Formula, Case, Method, Remark, "Si 2p3/2 core ionization energy (relative to the vacuum level of the surface with no adsorbate, calibrated using one experimental peak) [eV]", Binding energy offset of the silicon 2p3/2 photoemission peak from the substrate's own peak [eV]
α-cristobalite SiO2(101) with 4.9 single silanols per nm², "surface Si atom (bonded to 3 O, and to Si of the adsorbate; 1.7 Å below the adsorbate-free surface's top heavy atom) beside reacted SiH2 (turned into H3OSi (with OH from the slab, on Si)), coverage 0.61 per nm²", HSE06 ΔSCF on r²SCAN+rVV10 geometries, "its lab check passed, but had no case like this; other products may be lower", 107.86, -0.83